{"formula": "SrLaTa2O3N3", "sg": "P1", "xc": "DFT-r2SCAN", "remark": "signs depend on the cell's orientation", "electronic part of the linear electro-optic coefficient r33 [pm/V]": 3.69, "electronic part of the linear electro-optic coefficient r31 [pm/V]": -0.57, "electronic part of the linear electro-optic coefficient r42 [pm/V]": 1.09, "electronic part of the linear electro-optic coefficient r23 [pm/V]": 1.22, "electronic part of the linear electro-optic coefficient r51 [pm/V]": 0.90, "electronic part of the linear electro-optic coefficient r13 [pm/V]": 0.97}
{"formula": "δ1-LiZnPO4", "xc": "DFT-r2SCAN", "remark": "signs depend on the cell's orientation", "electronic part of the linear electro-optic coefficient r23 [pm/V]": -0.43, "electronic part of the linear electro-optic coefficient r51 [pm/V]": 0.38, "electronic part of the linear electro-optic coefficient r42 [pm/V]": -0.43, "electronic part of the linear electro-optic coefficient r13 [pm/V]": 0.37, "electronic part of the linear electro-optic coefficient r33 [pm/V]": 0.02}